monoclinic Yb3Cu4Si4 (ytterbium copper silicide) in C2/m by r2SCAN -> unit cell dimension a 7.720 angstrom, b-axis length 13.49 angstrom, c-axis lattice parameter 4.119 angstrom
tetragonal NiCuAl intermetallic in I4mm by r2SCAN -> unit cell dimension a 2.901 angstrom, c-axis lattice parameter 8.380 angstrom, ρ 7.029 g/cm^3, mean nearest-neighbour distance 2.454 angstrom, minimum atomic pair distance r_min 2.432 angstrom